Simulation summary

formula	symmetry	case	functional	remark	result
InGaZnO4	P2/m	antimony on the gallium site (Sb_Ga), ordered cations, spin moment of 0 μB in the +2 charge state and 1 μB in the +1 charge state	HSE06 hybrid DFT	one charge is never the lowest (negative U); such barriers missed their lab check, and real ones can be far lower	classical h⁺ capture barrier (CCD curve crossing, q_initial = +1) 0.34 eV
monoclinic HfO2	P21/c	W on Hf's site, net spin 0 μB at charge +2 and 1 μB at charge +1	r2SCAN meta-GGA	such barriers missed their lab check, and real ones can be far lower	Eb,n (classical, CC diagram, q = +2 before capture) 0.69 eV; Marcus barrier for conduction-band electron capture by the +2 charge state 0.69 eV
diamond cubic Si	Fd-3m	C on Si's site next to interstitial H, net spin 1 μB at charge 0 and 0 μB at charge -1	HSE06 hybrid DFT	such barriers missed their lab check, and real ones can be far lower	Eb,n (classical, CC diagram, q = 0 before capture) 0.01 eV; Marcus barrier for conduction-band electron capture by the 0 charge state 0.01 eV
4H-SiC	P63mc	gold on the silicon site (Au_Si), at the h site of Si, total magnetic moment 2 μ_B for q = -1 and 1 μ_B for q = -2	DD-r²SCAN	from an extrapolated curve; such barriers missed their lab check, and real ones can be far lower	Eb,n (classical, CC diagram, q = -1 before capture) 0.86 eV
hexagonal GaN	-	chromium on the gallium site (Cr_Ga), net magnetization 2 μB (q = +1), 3 μB (q = 0)	DD-r²SCAN	such barriers missed their lab check, and real ones can be far lower	Eb,n (classical, CC diagram, q = +1 before capture) 0.18 eV; Marcus barrier for conduction-band electron capture by the +1 charge state 0.19 eV; classical h⁺ capture barrier (CCD curve crossing, q_initial = 0) 0.78 eV; Marcus barrier height for hole trapping at the defect with charge 0 0.57 eV
β-Si3N4	-	interstitial nitrogen (N_i), total magnetization (μB): 0 for q = -1, 1 for q = -2, metastable minimum for q = -1	HISS	one charge is never the lowest (negative U); from an extrapolated curve; such barriers missed their lab check, and real ones can be far lower	Eb,n (classical, CC diagram, q = -1 before capture) 0.44 eV; Marcus barrier for conduction-band electron capture by the -1 charge state 0.27 eV; Marcus barrier height for hole trapping at the defect with charge -2 0.11 eV
β-Ga2O3	C2/m	copper on the gallium site (Cu_Ga), 6-coordinate Ga site, mean Ga–O bond length 2.00 Å, spin-only moments 2 μB (charge 0) and 1 μB (charge -1)	r2SCAN meta-GGA	the host also self-traps holes; from an extrapolated curve; such barriers missed their lab check, and real ones can be far lower	classical h⁺ capture barrier (CCD curve crossing, q_initial = -1) 0.34 eV